CuSbSe in No. 198, As substitutional on Sb (AsSb), site fraction 1/8 by GGA-PBEsol -> substitution energy 0.2 eV
BaSrPdAg in No. 216, (110)-oriented surface, t_film = 13.5 Å by LDA -> work function 2.5 eV
Al₃BN₂P₂ in No. 156 by LDA -> density of states within about 0.4 eV of the Fermi level 0.073 states/eV per atom
Zr2NiCu in P21/m, (100) surface, 9.9 Å film by vdW-DF-C09 -> density of states within about 0.2 eV of the Fermi level 0.991 states/eV per atom
Hf3Cu4Si4 in C2/m, neutral H interstitial, 33-atom cell, from the pure elements by HSE (remark: doubtful: it includes the strain energy of another functional's geometry) -> formation energy 0.7 eV
Pd₂Al in No. 139 by LDA -> density of states within about 0.2 eV of the Fermi level 0.369 states/eV per atom, mean Fermi velocity 7.024 10⁵ m/s
TiTa8 in I4/mmm by r²SCAN -> volume 18 Å³/atom
Ca₂MgAsSb in No. 36 by r²SCAN -> calculated band gap 1.4 eV
CsLiI2 in P4/nmm, (100) surface, 11.0 Å film by r²SCAN -> ionization energy 6.0 eV
stannite CZGS in No. 121, Bi substitutional on Ge (BiGe), site fraction 1/4 by WC (remark: doubtful: it includes the strain energy of another functional's geometry) -> substitution energy 1.3 eV
IrWO₅ in No. 38, N substitutional on O (NO) (next to 2 W), 2.86% N doping by HSE -> density of states within about 0.4 eV of the Fermi level 0.184 states/eV per atom
CrAu8Ag2 in P-1 by PET-OMat-S (machine-learned potential) (remark: not the ground state; without LO-TO splitting) -> highest zone-center phonon frequency 171 cm-1